DFT results

## Ta2SnMg2O8 [C2/c]
r2SCAN results
energy above hull (E_hull): 100 meV/atom
cohesive energy (E_coh): 6.24 eV/atom
density ρ: 6.71 g/cm^3
E_form (SOC): -2.751 eV/atom

## Sc2YLaS4 [P2/m]
r2SCAN results
absorption cross section per particle volume (C_abs/V) for a small sphere immersed in water, 400 to 700 nm: 55 μm²/μm³
absorption cross section per particle volume (C_abs/V) for a small sphere immersed in water, 700 to 1350 nm: 4.9 μm²/μm³